Crystal  Space group  Theory  Volume [Å³/atom]
monoclinic NiCr2Cu3O6  C2/m  PBE+U  11